Simulation summary

Formula & Symmetry & System & Method & Remark & Result \\
\hline
InGaZnO$_4$ (amorphous, quench rate = 270 K/ps) & - & Zn atom (bonded to 4 O; 3.93 Å from the defect) (the lower in shift of 2 such) at an O vacancy holding one H (charge +1; as H on metal; the missing O was bonded to 1 In, 1 Ga and 2 Zn; nearest metals Zn at 1.6 Å, In at 2.2 Å, Zn at 2.6 Å, Ga at 3.1 Å and In at 3.4 Å) & r2SCAN & not checked against measurements; a learned potential made the glass; includes a lasting rearrangement of the glass; without the cell's charged background, about 0.2 eV higher per unit of positive charge; with the core hole its sign may differ & initial-state Zn 1s core-level binding energy shift relative to the Zn average in the defect-free film -0.21 eV; defect-induced initial-state shift in the Zn 1s binding energy of the same atom -0.23 eV \\
HCOOH* dissociation to CHOH* + O* on Cl/Mo(110) with 5.3 Cl atoms/nm² & - & surface cell area 1.12 nm² & harmonic transition-state theory on r²SCAN+rVV10//rev-vdW-DF2 & the same calculation in rev-vdW-DF2 missed its lab check on clean surfaces' barriers; the barrier may be too high, as the path starts above the reactants' lowest state; the layer rearranges into a higher form than its reference, and a lower one may exist & log10 k$_b$ (s⁻¹ per site, unit coverages) at 300 °C -0.8 \\
the gas-phase dissociative electron attachment e⁻ + Pt(CO)2(CNMe) → Pt(CO)2⁻ + CNMe & - & CNMe: methyl isocyanide & PBE0-D3(BJ)//ωB97X-D3(BJ) & not checked against measurements & thermodynamic energy threshold E$_{thr}$ at 0 K 0.26 eV \\
Zr(CH2)(CH3) adsorbed on Si-terminated ZrSi2(021) (axes c < a < b) & - & - & rev-vdW-DF2 & - & longest intra-adsorbate C-H bond length 1.16 Å; Zr–H bond distance in the adsorbate 2.24 Å \\
CH$_4$* on CH-precovered Ru(0001), 13.8 CH nm⁻² & - & surface cell area 1.02 nm² & rev-vdW-DF2 & this method missed its lab check on clean surfaces & ΔE$_{ads}$ (negative for stable adsorption) -0.14 eV; coverage-induced change in adsorption energy from the clean surface (positive if weaker) -0.02 eV \\
monoclinic HfO$_2$ & No. 14 & V$_{\mathrm{Hf}}$ center, total magnetization (μB): 1 for q = -1, 0 for q = -2, metastable minimum for q = -2 & r2SCAN & one charge is never the lowest (negative U); one vibration describes it poorly; from an extrapolated curve; such barriers missed their lab check, and real ones can be far lower & Marcus-theory energy barrier to electron capture, initial charge -1 0.33 eV \\
amorphous SiO$_2$ with 4.1×10¹⁴ OH/cm² & - & reaction O-[C3H9Si]* + RuCp2 → O-Ru(C5H5)* + [C3H9Si]C5H5 (RuCp2 = bis(cyclopentadienyl)ruthenium) at a full inhibitor layer of (dimethylamino)trimethylsilane (bound by SiMe3(NMe2) + H* → SiC3H9* + C2H7N; 2.8 per nm²), less one molecule per cell,, 1.45 nm² supercell & HSE06-D3(BJ)//r²SCAN+rVV10 & not checked against measurements; a higher saddle may lie on the way; an unconfirmed saddle; one patch of a glass that a learned potential made; the slab has a lower form & E$_{TS}$ − E(separated reactants) 3.55 eV; activation barrier from the adsorbed state 4.33 eV \\
amorphous In-Ga-Zn oxide (In:Ga:Zn = 2:1:1) & - & Ga atom (bonded to 5 O; 3.90 Å from the defect) at an O vacancy holding one H (charge +1; as H on metal; the missing O was bonded to 1 In, 1 Ga and 2 Zn; nearest metals In at 1.9 Å, Zn at 2.0 Å, Zn at 2.1 Å, Ga at 2.2 Å and Ga at 3.6 Å) & LAK on r²SCAN geometries & such values missed their lab check; a learned potential made the glass & ⁷¹Ga QCC (C_Q) 16.1 MHz \\
reaction RuCl2(CO)3(g) + 3 [Al(CH3)2Cl]2(g) → RuAl2(s) + 4 Al(CH3)Cl2(g) + 3 CO(g) + 8 CH3(g) & - & - & ωB97M(2) with measured sublimation enthalpies and rev-vdW-DF2's formation energy of the solid & the same calculation in ωB97M-V missed its lab check & reaction enthalpy at 298 K 15.56 eV \\
isolated neutral V–Ni atom pair & - & ΔE = E$_{pair}$ − ΣE_atom, lowest electronic state identified & scalar-relativistic MP2 & not checked against measurements; less sure, as one determinant describes the pair poorly & interaction potential at an internuclear distance of 2 Å -2.652 eV \\
surface reaction NH$_3$* + O* ⟶ NH$_2$* + OH* on the Cu(111) slab & - & - & optB88-vdW//rev-vdW-DF2 & the same calculation in rev-vdW-DF2 missed its lab check; a lower minimum lies just before the saddle & E$_a$ relative to separately adsorbed reactants 0.50 eV \\
reaction N2H4* → 2 NH2* on Mo/N-terminated β-Mo2N(001) & - & - & r²SCAN+rVV10//rev-vdW-DF2 & the same calculation in rev-vdW-DF2 missed its lab check & activation barrier relative to the adsorbed reactant 0.31 eV; TS energy vs. gas-phase reactant -1.60 eV \\
amorphous Ta$_2$O$_5$ with 4.7×10¹⁴ OH/cm² & - & reaction O-H* + MoO2Cl2 → O-MoOCl2(OH)*, 1.27 nm² supercell & optB88-vdW//r²SCAN+rVV10 & r2SCAN+rVV10 missed its lab check on barriers; a lower path may exist; a proton moves first, over the path's highest saddle; one patch of a glass that a learned potential made; the slab has a lower form & transition-state energy of a proton's move on adsorption (relative to the separated reactants) -1.02 eV \\
amorphous In-Ga oxide (In:Ga = 1:5) & - & Ga atom (bonded to 5 O; 2.27 Å from the defect) at interstitial H (charge +1; as a hydroxyl; nearest metals Ga at 2.3 Å, Ga at 2.4 Å, Ga at 2.5 Å, In at 3.1 Å and In at 3.2 Å) & HSE06 on r²SCAN geometries & such values missed their lab check; a learned potential made the glass & ⁷¹Ga QCC (C_Q) -28.3 MHz \\
β-Si$_3$N$_4$(0001) slab carrying 6.0 OH and 6.0 NH surface groups per nm² & - & tricarbonyl(trimethylenemethane)ruthenium adsorbed on a full inhibitor layer of (dimethylamino)trimethylsilane (bound by SiMe3(NMe2) + H* → SiC3H9* + C2H7N; 2.0 per nm²), less one molecule per cell,, 1.50 nm² supercell & optB88-vdW//r²SCAN+rVV10 & not checked against measurements; the slab has a lower form & ΔE$_{ads}$ for the molecularly adsorbed state (negative = stable) -0.85 eV \\
fluorinated α-Al2O3(0001), with 15.3 bridging F per nm² & - & surface Al atom (bonded to 2 F and 3 O, and to Si of the adsorbate; 0.7 Å below the adsorbate-free surface's top heavy atom) beside reacted SiH2 (turned into FH2Si (with F from the slab, on Al)), coverage 0.73 per nm² & PBEsol ΔSCF on r²SCAN+rVV10 geometries & its lab check passed, but had no case like this; its calibration, in a metal, may not carry over; other products may be lower & Al 2p3/2 BE (vs. E$_{vac}$ of the adsorbate-free surface, one-point calibration to experiment) 80.66 eV \\
O-deficient, Ga-doped monoclinic Hf$_{0.5}$Zr$_{0.5}$O$_2$ (P21/c), 6.25% of cation sites holding Ga and 1.56% of O sites empty for charge neutrality & - & film constrained in plane to the (111) net of the polar phase, biaxially strained by -1%, own lowest-energy orientation, alloy modeled by one Hf$_{15}$Zr$_{15}$Ga$_2$O$_{63}$ SQS & PBEsol & not checked against measurements; the monoclinic phase is strongly distorted & shortest lattice parameter of the pseudocubic cell 5.051 Å; middle pseudocubic lattice parameter 5.130 Å; longest pseudocubic axis 5.339 Å \\
Σ11 [1$\bar{1}$0] asymmetric tilt boundary with (441)/($\bar{2}$$\bar{2}$5) boundary planes in FCC Ir & - & - & RPBE & the same calculation in r2SCAN missed its lab check & GB energy 1.322 J m-2 \\
the reaction SiBr2I* → SiBr2* + I* on Si-terminated tetragonal MoSi2(112) & - & - & r²SCAN+rVV10//rev-vdW-DF2 & the same calculation in rev-vdW-DF2 missed its lab check; the saddle is mainly another motion than the bond's breaking & activation barrier relative to the adsorbed reactant 0.11 eV \\
gas-phase dissociation ScEtCl2 → ScCl2 + C2H5 & - & - & PBE0-D3(BJ)//ωB97X-D3(BJ) & not checked against measurements & D_0 2.89 eV \\
a-Ga-Zn-O (cation ratio Ga:Zn = 1:2) & - & Zn atom (bonded to 5 O; 3.57 Å from the defect) at interstitial H (charge +1; as a hydroxyl; nearest metals Zn at 2.3 Å, Zn at 2.4 Å, Ga at 2.5 Å, Zn at 2.5 Å and Zn at 2.6 Å) & r2SCAN & not checked against measurements; a learned potential made the glass; without the cell's charged background, about 0.2 eV higher per unit of positive charge; with the core hole its sign may differ & initial-state Zn 1s core-level binding energy shift relative to the Zn average in the defect-free film -0.25 eV; defect-induced initial-state shift in the Zn 1s binding energy of the same atom 0.14 eV \\
gas-phase reaction BCl2(NiPr2) → BCl2(NHiPr) + propene & - & - & CCSD(T)//PBE0-D3(BJ) & not checked against measurements & ΔH‡_298K for a single step 319.3 kJ mol⁻¹ \\
amorphous In-Zn oxide (In:Zn = 1:3) & - & In atom (bonded to 6 O at 2.11 to 2.40 Å), defect-free, quenched sample 2 & LAK on r²SCAN geometries & such values missed their lab check, which had only other elements; a learned potential made the glass & ¹¹⁵In NQCC (C_Q) -198 MHz \\
the gas-phase reaction CH2CHNCH2 → CH2CH + CH2N & - & - & a collision-limit estimate on CCSD(T)//PBE0-D3(BJ) with Lindemann falloff & not checked against measurements & log10 of the upper-bound first-order rate constant (s⁻¹) at 300 °C under 100 Pa of N$_2$ -14.4 \\
Sc$_7$P$_3$ & No. 186 & - & r²SCAN+rVV10//rev-vdW-DF2 & only collinear orders in a small cell were searched & net magnetic moment per f.u. 1.07 Bohr magnetons; largest atomic magnetic moment 0.26 Bohr magnetons \\
H-atom loss on electron ionization of gaseous CaH$_2$ (products: CaH⁺ + H + 2 e⁻) & - & - & B2GP-PLYP-D3(BJ)//ωB97X-D3(BJ) & not checked against measurements & thermodynamic energy threshold E$_{thr}$ at 0 K 8.06 eV \\
bare tungsten(110) & - & reaction Hf(NMe2)4 → Hf(NMe2)3* + NMe2* (Hf(NMe2)4 = tetrakis(dimethylamido)hafnium) at a full inhibitor layer of acetic acid (bound by AcOH → C2H3O2* + ½ H2; 7.4 per nm²), less one molecule per cell,, 1.48 nm² supercell & r²SCAN+rVV10 & not checked against measurements; from a constrained structure, not a true saddle; the inhibitors move aside, over an unknown barrier & E$_{TS}$ − E(separated reactants) 3.14 eV; activation barrier from the adsorbed state 3.67 eV; shift of the transition-state energy by the inhibitor, inhibited less uninhibited surface, each at its best site 6.72 eV \\
diamond cubic Si & Fd-3m & interstitial Ru, charge +1, spin 1/2, about D2d symmetry, nucleus: Ru with 10 Si at 2.44 to 2.77 Å, part of the defect and with the most spin & DD-PBE0 on HSE06 geometries & transition-metal guests' couplings missed their lab check; the orbital term is left out, and may be large & ¹⁰¹Ru isotropic hyperfine constant 38.5 MHz; ¹⁰¹Ru uniaxial hyperfine parameter (A∥ − A$_{iso}$)/2 -16.6 MHz \\
platinum cluster (n = 3) on a bare MgO(100) substrate & - & most favorable lying-down configuration & r²SCAN+rVV10 & - & shortest Pt-Pt bond length in the cluster 2.48 Å; shortest distance to a surface O atom 2.06 Å; Bader charge transfer from the cluster to the support (positive when the cluster loses electrons) -0.87 e; net Hirshfeld spin moment of the cluster 0.1 Bohr magnetons; adhesion energy relative to the free cluster frozen in its supported geometry (positive = bound) 4.10 eV \\
S_Se substitutional impurity in free-standing monolayer SnSe with a puckered honeycomb lattice & - & - & rev-vdW-DF2 & not checked against measurements & formation energy when neutral (from α-S and solid Se) -0.13 eV \\
adsorbed Ca atom on the Al termination of I4/mmm Al$_4$Ca(112) & - & bulk-terminated, minimum-surface-energy termination & RPBE + transition-state theory with r²SCAN vibrations & the same calculation in r2SCAN missed its lab check on pure metals' adatoms & log10 of the single-defect diffusivity transverse to [$\bar{1}$10] in cm² s⁻¹ at 300 °C -11.1; log10 [δ_sD_s (cm³/s)] across [$\bar{1}$10], 100 °C, stoichiometric compound -36.5; log10 [δ_sD_s (cm³/s)] across [$\bar{1}$10], 300 °C, stoichiometric compound -26.2; log10 [δ_sD_s (cm³/s)] across [$\bar{1}$10], 400 °C, stoichiometric compound -23.3 \\
hydrogen interstitial (H_i) in amorphous Ga-Zn oxide with Ga:Zn = 1:1 & - & N = 162 atoms, sample 1 & HISS + transition-state theory with r²SCAN prefactors & a learned potential made the glass; the activation energy is too high, to judge by measurements & log10 D (cm²/s) at 100 °C, q = +1 -20.6; log10 D (cm²/s) at 200 °C, q = +1 -16.4; log10 D (cm²/s) at 300 °C, q = +1 -13.6; log10 D (cm²/s) at 400 °C, q = +1 -11.6 \\